DFT results

Compound, System, Functional, Remark, Result
vacuum-separated HfO2 (001) slab containing 8 cation planes and constructed from the tetragonal structure (space group P42/nmc), "indexed on a 3.6 × 3.6 × 5.2 Å cell, in-plane lattice relaxed, with areas as cut, bare", r2SCAN+rVV10, "not checked against measurements; the film left that phase as it relaxed, and what it became depends on the search", average bond length d_avg of surface O coordinated to 2 metal atoms 1.97 angstrom; mean net Bader charge of surface O coordinated to 2 metal atoms -1.24 e; average bond length d_avg of surface O coordinated to 4 metal atoms 2.20 angstrom; mean net Bader charge of surface O coordinated to 4 metal atoms -1.36 e
a free-standing (101) film of 8 cation layers cut from polar orthorhombic (Pca21) Hf0.5Zr0.5O2, "polar axis c, Hf and Zr in alternate planes, 1×2 cell, with 3 × (OH⁻ added on the positive face and H⁺ added on the negative face) per 74 Å² cell", r2SCAN+rVV10, not checked against measurements, average metal–oxygen bond distance for O bonded to 2 cations at the positively poled surface 2.02 angstrom; average Bader charge of O_2c on the P+ surface -1.28 e; average metal–oxygen bond distance for O bonded to 3 cations at the positively poled surface 2.18 angstrom; average Bader charge of O_3c on the P+ surface -1.32 e; mean distance from OH to its 2 neighboring cations at the surface with positive polarization charge 2.22 angstrom; ⟨q_Bader⟩ for OH coordinated by 2 cations on the positive polar face -0.70 e
unsupported 5-cation-layer ZrO2 (010) slab cleaved from the centrosymmetric orthorhombic Pbcn phase, "indexed on a 5.0 × 5.6 × 5.2 Å cell, bare", r2SCAN+rVV10, not checked against measurements; the Pbcn crystal isn't quite a minimum; it may have no barrier to the lower form; only metastable, "avg. O bond length (O CN = 2, lower-E_vac side) 2.01 angstrom; average net charge from Bader partitioning for oxygen bonded to 2 cations at the surface with the lower vacuum energy level -1.27 e; avg. O bond length (O CN = 3, lower-E_vac side) 2.05 angstrom; average net charge from Bader partitioning for oxygen bonded to 3 cations at the surface with the lower vacuum energy level -1.29 e"